Calculated properties

crystal; case; theory; remark; NQCC C_Q for ²H [MHz]; η (EFG)
a-InZnO (In:Zn = 1:2); "H atom (neighbours Zn at 1.75 Å (which has 3 O), Zn at 2.06 Å (4 O), In at 2.13 Å (5 O); nearest O at 2.77 and 2.78 Å) at an O vacancy holding one H (charge +1; as H on metal; the missing O was bonded to 2 In and 2 Zn; nearest metals Zn at 2.0 Å, Zn at 2.1 Å, In at 2.1 Å, In at 2.4 Å and Zn at 3.4 Å)"; DFT-r2SCAN; "such values missed their lab check, which had only other elements; a learned potential made the glass; the sign means little, as η is near 1"; -0.028; 0.92
amorphous InGaZnO4; "H atom (of a hydroxyl; nearest O at 0.980 and 1.90 Å; its O has Ga at 1.89 Å (which has 4 O), Zn at 2.14 Å (4 O), Zn at 2.43 Å (4 O)) at interstitial H (charge -1; as a hydroxyl; nearest metals Ga at 2.3 Å, Ga at 2.4 Å, Ga at 2.7 Å, Zn at 2.7 Å and Zn at 2.7 Å)"; DFT-r2SCAN; "such values missed their lab check, which had only other elements; a learned potential made the glass; the structure isn't a minimum in HSE06; it may ionize in a larger cell; metals trap two of the electrons, and in HSE06 such forms are almost never as stable as charge +1; includes a lasting rearrangement of the glass"; 0.251; 0.08